{"compound": "reaction ZrF4(PH3)(g) + e⁻ → ZrF3(PH3)⁺(g) + F⁻(g) + e⁻", "method": "CCSD(T)//ωB97X-D3(BJ)", "remark": "not checked against measurements", "0 K thermochemical threshold energy [eV]": 9.62}
{"compound": "hydroxylated hexagonal La2O3(0001) (10.0 OH/nm²)", "system": "O atom (in C3H7AlO; bonded to C and Al) of the adsorbed product of the step O-H* + O-AlMe(OiPr)* → (O)2Al(OiPr)* + CH4 (earlier: AlMe2(OiPr) monomer binds at O-H and loses Me as CH4), coverage 0.83 per nm²", "method": "r2SCAN ΔSCF on r2SCAN+rVV10 geometries", "remark": "its lab check passed, but had no case like this; one of several forms of this termination; the surface is metastable, as it has a lower form; the product may have lower forms; a little less sure, as it converged slowly", "O 1s binding energy (referenced to the vacuum level of the adsorbate-free surface, calibrated to one measured line) [eV]": 534.98}
{"compound": "2H-WSe2 (P63/mmc) with O on 1% of the Se sites (3.2×10²⁰ cm⁻³)", "system": "bulk layered crystal, periodic array of neutral dopants, at the undoped r2SCAN+rVV10 lattice, no spin-orbit coupling", "method": "r2SCAN on r2SCAN+rVV10 geometries", "remark": "not checked against measurements", "valence-band shift ΔE_v relative to the undoped crystal, aligned at the host cores [eV]": 0.022, "spectral weight retained by the valence band edge [%]": 98, "O character of the VBM [%]": 0.7, "E_C(doped) − E_C(undoped) with the host cores aligned [eV]": 0.018, "band-unfolding weight of the CBM state [%]": 97, "O-projected weight of the conduction-band edge [%]": 0.2}
{"compound": "hydroxylated rutile SnO2(110), with 4.7 terminal OH and 4.7 bridging OH per nm²", "system": "reaction O-GaCl2* + H2O → O-GaCl(OH)* + HCl (co-reactant's ligand exchange; following O-H* + GaCl3 → O-GaCl2* + HCl; the grafted Ga is bonded to one O and one OH of the surface), 1.29 nm² cell", "method": "transition-state theory on rev-vdW-DF2//r2SCAN+rVV10", "remark": "r2SCAN+rVV10 missed its lab check on barriers; sensitive to the slab's thickness; the products lie above the transition state", "log10(k/s⁻¹) from the adsorbed state at 300 °C": 5.9, "log10(k/s⁻¹) from the adsorbed state at 400 °C": 7.0}
{"compound": "complex of one oxygen vacancy and 2 hydrogen atoms near the interface of amorphous Al2O3 with the β-Ga2O3(-201) substrate", "system": "3.3 Å into the β-Ga2O3 from interface 1", "method": "HSE06", "remark": "one site in one model; includes a wider rearrangement of the stack; its depth differs with its charge; not checked against measurements", "passivation reaction energy (negative if exothermic) exchanging atoms with H2 molecules (Fermi level at mid-gap of β-Ga2O3) [eV]": -1.28}
{"compound": "*RhH(CO)4 → *Rh(CO)4 + *H on CO*-precovered Rh(111), 6.0 CO* nm⁻²", "system": "1.01 nm² cell", "method": "r2SCAN+rVV10//rev-vdW-DF2", "remark": "this method puts whole depositions too far uphill; a ligand is bound by another atom than usual; an adsorbed state may be short-lived; it may split as it lands; the layer rearranges into a higher form than its reference, and a lower one may exist; the slab's lower magnetic state isn't used", "reaction energy relative to isolated adsorbed species, without coadsorbate interactions [eV]": -0.82}
{"compound": "Q³ α-cristobalite SiO2(101) surface (4.9 SiOH nm⁻²)", "system": "band of the C-H stretch of CH3 bonded to N (mixed with the antisymmetric C-H stretch of CH3 bonded to N; the higher in wavenumber of 2 such; one mode per cell) at the reacting site after the step La-O-H* + Hf(NMe2)4 → La-O-Hf(NMe2)3* + HNMe2 (earlier: LaCp3 binds at O-H and loses Cp as CpH, then H2O replaces the grafted group's Cp with OH, releasing CpH (twice)), 1.6 nm² cell", "method": "GGA-PBEsol", "remark": "not checked against measurements; another conformer than in r2SCAN+rVV10; other bonds also changed, which the equation doesn't show; the product may have lower forms", "integrated IR absorption intensity per cell, polarised along the surface normal [km/mol]": 20}
{"compound": "the reaction Ir(C2H4)2(acac)* + O* → Ir(CH3C(O)CC(CH3)O)(C2H4)2* + OH* on Ir(111) precovered with 7.4 O per nm²", "system": "1.61 nm² cell, acac: acetylacetonate", "method": "RPBE//rev-vdW-DF2", "remark": "the clean surface's cell may differ in width", "TS energy shift, covered minus clean surface, gas-referenced [eV]": 1.99}
{"compound": "nitrogen substituting for oxygen near the interface of amorphous HfO2 on amorphous In3GaZn2O8", "system": "6.4 Å into the amorphous In3GaZn2O8 from interface 1, at a site bonded to 1 Ga + 2 In + 1 Zn", "method": "TASK", "remark": "one site in one model; a metastable level in HSE06; the glass itself may hold the carrier; includes a wider rearrangement of the stack; the same calculation in HSE06 missed its lab check", "E_t − E_v (+3/+2), a-In3GaZn2O8 [eV]": 0.58, "E_t − E_v (+2/+1), a-In3GaZn2O8 [eV]": 1.44, "E_t − E_v (+2/0), a-In3GaZn2O8 [eV]": 0.74, "E_t − E_v (+1/0), a-In3GaZn2O8 [eV]": 0.04}
{"compound": "Gd substituting for Hf at a (011)-oriented head-to-tail 90° domain wall in ferroelectric orthorhombic Hf0.5Zr0.5O2 (Pca21)", "system": "a twin that exchanges b and c, by the operation (a,c,b), cations ordered in planes that alternate along a, charge -1, defect at (0, 0, 0) of the non-polar parent's cell, one defect per 75 Å² of wall, wall moving with oxygen staying in its cation tetrahedron", "method": "r2SCAN+rVV10", "remark": "not checked against measurements; the periodic cell distorts the wall's potential step; the wall slides freely from some places; uncorrected for its images' field, which can attract the wall", "maximum cumulative energy rise as the domain wall passes the defect, easier direction [eV]": 0.279, "maximum cumulative energy rise as the domain wall passes the defect, harder direction [eV]": 0.359}
{"compound": "oxygen vacancy (V_O) in amorphous indium aluminum zinc oxide with In:Al:Zn = 3:1:2", "system": "mean over sites, Fermi level at the conduction band minimum, against ½O2", "method": "DD-PBE0", "remark": "a learned potential made the glass; not checked against measurements", "defect formation energy, q = +2 [eV]": 3.82}
{"compound": "non-crystalline In–Ga–Zn oxide with [In]:[Ga]:[Zn] = 5:1:3", "system": "O atom (bonded to 2 In and 2 Zn; 2.80 Å from the defect) at an O vacancy (charge 0; the missing O was bonded to 2 In, 1 Ga and 1 Zn; nearest metals In at 1.7 Å, In at 1.9 Å, Zn at 2.6 Å, Ga at 3.2 Å and Ga at 3.3 Å)", "method": "r²SCAN", "remark": "such values missed their lab check; a learned potential made the glass", "oxygen-17 quadrupolar coupling C_Q [MHz]": 2.91, "quadrupole asymmetry parameter η": 0.06}